{"formula": "AlWCl8", "sg": "#63", "xc": "r²SCAN", "remark": "the magnetic order is undecided", "magnetic moment per atom [μB/atom]": 0.10}